HSE06 hybrid DFT run on Y3Rh2Ag (P4/mmm, no. 123), -1.5% biaxial strain in the (001) plane finished: lowest ω_opt(Γ) (< 0 if imaginary) = 62.40 cm-1
WC run on ordered InP0.5As0.25Sb0.25 (P3m1, no. 156) (remark: without LO-TO splitting) finished: highest Γ-point phonon frequency = 312 cm-1
DFT (PBEsol) run on Hf2ZrS6 (Cm) finished: hole effective mass (harmonic mean over directions) = 0.544 mₑ, Voigt–Reuss–Hill shear modulus = 33.78 GPa, E_VRH = 82.83 GPa, highest Γ-point phonon frequency of the simulation cell = 400.9 cm-1, energy relative to the composition-weighted average of ZrS2 and HfS2 in their C2/m forms = -0.042 meV/atom, ν_VRH = 0.226
PET-MAD-S 1.6+D3(BJ) (machine-learned potential) run on ordered BaTe0.25Se0.75 (R-3m, no. 166) (remark: without LO-TO splitting) finished: highest Γ-point phonon frequency = 163 cm-1
HSE06 hybrid DFT run on Ba2ScBiO6 (R-3, no. 148) (remark: doubtful) finished: lowest ω_opt(Γ) (< 0 if imaginary) = 27.89 cm-1
HSE06 hybrid DFT run on Fr2MoAgBr6 (Fm-3m, no. 225) finished: net magnetization = 0.3 Bohr magnetons per atom
PET-OMAD-S (machine-learned potential) run on Ca4BiTe2Cl (I4/mmm, no. 139) finished: C44 = 16.42 GPa, ν_VRH = 0.232, longitudinal sound velocity vl (polycrystalline) = 3.751 km/s, transverse wave speed cT in a polycrystalline solid = 2.215 km/s, θD^el = 233.9 K
DFT (PBEsol) run on ordered Ba1.5Sr0.5AuO2Br (Cm, no. 8) finished: lowest ω_opt(Γ) (< 0 if imaginary) = 40.48 cm-1, mean clamped-ion dielectric constant = 3.964, n∞ (orientational average) = 1.991
r2SCAN meta-GGA run on MgCd2Zn3S6 (Cm, no. 8) finished: formation energy = -1.0 eV/atom
DFT (PBEsol) run on PNO (Cc), +3% biaxial strain in the (001) plane finished: strain energy per atom = 4.902 meV/atom, average of the two in-plane principal stresses (tension taken as positive) = 2.185 GPa
HSE06 hybrid DFT run on Ti6Nb2VZn3 (Cmmm, no. 65), +2.4% biaxial strain in the (001) plane, other dimensions held finished: calculated E_gap = 0.0 eV
PET-OMat-S (machine-learned potential) run on CoZn3Te4 (P-42m, no. 111) finished: θD^el = 209.7 K
optB88-vdW run on MgPt2Al (I4/mmm, no. 139) finished: cell volume per atom = 15 Å³ per atom
r2SCAN meta-GGA run on YSc3O8 (Cm, no. 8), +1.6% biaxial strain in the (010) plane finished: d_max from Sc to its first coordination shell = 2.319 Å, (010) out-of-plane strain = -1.629 %
HSEsol run on ScHfAg (P21/m) finished: cell volume per atom = 20 Å³ per atom
HSE06 hybrid DFT run on SnHf3CGe3 (P3m1, no. 156) finished: electronic DOS in a window of about ±0.2 eV centered on the Fermi energy = 0.096 states/eV per atom
r2SCAN meta-GGA run on BaPb2F6 (Immm, no. 71) finished: cell volume per atom = 18 Å³ per atom
DFT (PBEsol) run on ordered CdPbS0.5SeTe0.5 (Amm2, no. 38) finished: lowest ω_opt(Γ) (< 0 if imaginary) = 14.12 cm-1
TM run on LaPdAs2 (R-3m, no. 166) finished: electronic DOS in a window of about ±0.2 eV centered on the Fermi energy = 0.681 states/eV per atom, mean carrier speed at the Fermi energy = 3.506 10⁵ m/s
DFT-LDA run on Pt8NiAg (P2/m) (remark: doubtful: it includes the strain energy of another functional's geometry) finished: energy relative to the composition-weighted average of Pt4Ni and Pt4Ag in their R-3m forms = 26.14 meV/atom
optB86b-vdW run on ordered LaPtSb0.5As0.5 (C2/m, no. 12) (remark: doubtful: it includes the strain energy of another functional's geometry) finished: energy relative to the composition-weighted average of LaPtAs and LaPtSb in their P63/mmc forms = 6.198 meV/atom
PET-OMat-S (machine-learned potential) run on ZnHfN2 (I-42d, no. 122) finished: B0 = 137 GPa
SevenNet-l3i5 (machine-learned potential) run on ordered Ge0.1Sn0.9 (R3m, no. 160) finished: lowest ω_opt(Γ) (< 0 if imaginary) = 17.31 cm-1
DFT (PBEsol) run on cesium bisulfide (P21/m, no. 11), +1% biaxial strain in the (010) plane, other dimensions held finished: strain energy per atom = 0.472 meV/atom, average of the two in-plane principal stresses (tension taken as positive) = 0.250 GPa
DFT (PBEsol) run on HfMn3P2 (I4mm), on the lattice of HfTi3P2 finished: electronic DOS in a window of about ±0.2 eV centered on the Fermi energy = 0.568 states/eV per atom, spin polarisation in the vicinity of the Fermi level = 1.68 %, largest on-site spin moment = 3.415 Bohr magnetons
HSE06 hybrid DFT run on PtAgCuAl (P42/mmc) finished: lowest ω_opt(Γ) (< 0 if imaginary) = 68.41 cm-1
DFT (PBEsol) run on Zr2MoCN (C2) finished: lowest ω_opt(Γ) (< 0 if imaginary) = 131.9 cm-1, electron-phonon mass enhancement parameter λ = 0.387, mean free path of electrons at 300 K = 3.973 nm
r2SCAN meta-GGA run on PbSi4C5 (I-4) (remark: without LO-TO splitting) finished: highest Γ-point phonon frequency = 818 cm-1
DFT (PBEsol) run on Ba2TlIO6 (R-3) finished: lowest ω_opt(Γ) (< 0 if imaginary) = 64.89 cm-1, mean clamped-ion dielectric constant = 5.047, n∞ (orientational average) = 2.247, birefringence (ne − no) = -0.095
HSE06 hybrid DFT run on Nb2CrZn (P4/mmm), on the lattice of Nb2MoZn finished: calculated E_gap = 0.0 eV
BEEF-vdW run on ordered Mg0.5Cd0.5S (P3m1, no. 156), -3% uniaxial strain along [1-100] finished: strain energy per atom = 3.667 meV/atom, uniaxial normal stress (compression negative) = -1.460 GPa
DFT-LDA run on Ba2PtCu (Amm2) finished: electronic DOS in a window of about ±0.2 eV centered on the Fermi energy = 0.657 states/eV per atom, mean carrier speed at the Fermi energy = 4.312 10⁵ m/s